First-principles data

We ran rev-vdW-DF2 on orthorhombic antimony triiodide (SbI3) in Immm and found that its computed E_gap is 0.22 eV. Experimentally, SbI3 (R-3) has a band gap of 2.3 eV. We ran an optimally tuned hybrid with spin-orbit coupling on Na2ZnGeSe4 in I-4 and found that its computed E_gap is 3.32 eV. When rhombohedral Tl2SrSe2 in R-3m is calculated with DD-r2SCANH with spin-orbit coupling, the computed E_gap is 1.96 eV. We ran HSE06 on LiScCl4 in P2/m and found that its computed E_gap is 4.52 eV. When rhombohedral GaBiPo in R-3m is calculated with HSE06, the computed E_gap is 0.00 eV. When triclinic GaNbOCl5 in P-1 is calculated with HSE06, the computed E_gap is 2.58 eV. We ran HSE06 on tetragonal Li2MgSiSe4 in I-4 and found that its computed E_gap is 3.88 eV. We ran r2SCAN+rVV10 on BaAg2P4 in Fddd and found that its computed E_gap is 0.00 eV. We ran r2SCAN on monoclinic Zr3MoC4 in C2/m and found that its computed E_gap is 0.00 eV. We ran HSE06 on orthorhombic RbScCl4 in Cmcm and found that its computed E_gap is 4.40 eV. When orthorhombic Hg4As2IBr in Pmma is calculated with r2SCAN+rVV10, the computed E_gap is 0.68 eV. We ran r2SCAN+rVV10 on defect chalcopyrite CdAl2Te4 in I-4 and found that its computed E_gap is 2.22 eV.